Computed values

Calculations on Al$_{4}$InAs$_{2}$Sb$_{3}$ in Cm, no. 8 with DFT-HSE06 yield a theoretical direct band gap of 1.563 eV.

Calculations on Pb8SSe3Te4 in R-3m with HSE12s+SOC yield a theoretical direct band gap of 0.177 eV.